DFT results

Calculations on Au4In2BiSb (I4/mmm) with r²SCAN yield a states at Fermi level with spin-orbit coupling of 0.41 per eV per atom.

With r²SCAN, we obtain for TaNi6Zn (P-6m2) a states at Fermi level with spin-orbit coupling of 0.42 per eV per atom and a cohesive energy with spin-orbit coupling of 4.75 eV/atom.

With r²SCAN, we obtain for Mg5Rh4Ir (P4/mmm) a states at Fermi level with spin-orbit coupling of 0.56 per eV per atom and a cohesive energy with spin-orbit coupling of 4.02 eV/atom.

With r²SCAN, we obtain for La3Rh4Sn2 (C2/m) a states at Fermi level with spin-orbit coupling of 0.51 per eV per atom.

With r²SCAN, we obtain for Ba2MgOsO6 (Fm-3m) a states at Fermi level with spin-orbit coupling of 0.46 per eV per atom.

With r²SCAN, we obtain for TbMn6Sn6 (P6/mmm) (remark: 4f levels left out) a states at Fermi level with spin-orbit coupling of 0.63 per eV per atom.

Calculations on La2Ir3PdAs4 (P-4m2) with r²SCAN yield a states at Fermi level with spin-orbit coupling of 0.52 per eV per atom.

Calculations on Ti2SbTe2 (R-3m) with r2SCAN+rVV10 yield a states at Fermi level with spin-orbit coupling of 0.62 per eV per atom.